Calculated properties

- BaCu₄Se₃ [Cmcm]: HSE calculated energy band gap 0.75 eV